Calculated properties

AlB2PAs2 (space group Imm2, #44), +3.6% uniaxial strain along [010] | DFT-PBEsol | lowest q = 0 optical phonon frequency ν_opt (minus sign if imaginary): 141.3 1/cm | direction-averaged lattice contribution to the thermal conductivity at 300 K: 88.77 W/m-K | directionally averaged lattice thermal conductivity at 300 K without isotope scattering: 89.64 W/m-K
CsVS2 (space group C2/c, #15) | PBEsol+SOC | net magnetic moment μ: 0.12 Bohr magnetons per atom
1T-PdSe2, at 20 GPa | r2SCAN-L | mean density of states in a window of roughly ±0.2 eV centred on E_F: 0.412 states/eV per atom | Fermi-surface average of v_F: 6.248 10⁵ m/s
Zr2Ti2PbAs (space group I4mm, #107) | DFT-PBEsol (remark: without LO-TO splitting) | highest-frequency Γ mode without LO–TO splitting: 313 1/cm
InGa5N3As3 (space group P3m1, #156) | DFT-PBEsol | computed band gap E_g: 0.00 eV
Zr2VFe3 (space group R-3m, #166), at 12 GPa | r2SCAN+rVV10 (remark: doubtful) | mean atomic volume: 14.0 Å³/atom
HfFe4Pd (space group F-43m) | r2SCAN+rVV10 | mean atomic volume: 13.5 Å³/atom
PtSi2 (space group Pnnm, #58) | DFT (LDA) (remark: doubtful: it includes the strain energy of another functional's geometry) | enthalpy of formation: -0.47 eV atom⁻¹
V2Pd (space group P4/nmm, #129), at 2 GPa | vdW-DF-cx | mean density of states in a window of roughly ±0.2 eV centred on E_F: 0.915 states/eV per atom
Sc2CSb (space group P63/mmc, #194), on the lattice of Ti2CSb | hybrid DFT (HSE06) | mean density of states in a window of roughly ±0.2 eV centred on E_F: 0.194 states/eV per atom
FeB (space group Cmcm, #63) | r2SCAN+rVV10 | enthalpy of formation: -0.28 eV atom⁻¹; vs experiment: FeB (Pnma): formation enthalpy -70 kJ/mol (approximate value)
SnSi5 (space group I-4m2), at 3 GPa | DFT-PBEsol | lowest q = 0 optical phonon frequency ν_opt (minus sign if imaginary): 72.97 1/cm | direction-averaged lattice contribution to the thermal conductivity at 300 K: 35.96 W/m-K | κ_ph(300 K) perpendicular to the c axis: 42.09 W/m-K | directionally averaged lattice thermal conductivity at 300 K without isotope scattering: 38.84 W/m-K